DFT results

formula & symmetry & method & formation energy [eV/atom] \\
\hline
In₃Br₂I & No. 187 & SevenNet-0 (machine-learned potential) & -0.7 \\